compound & case & method & remark & substitution energy of Ge for Ti relative to bulk Ge and bulk Ti [eV] \\
\hline
single Ge-for-Ti substitution 4.6 Å deep in the Si/Ti-terminated C54-TiSi$_{2}$(131) slab & axes a < b < c & RPBE on rescaled rev-vdW-DF2 geometries & the same calculation in rev-vdW-DF2 missed its lab check on pure metals & 3.85 \\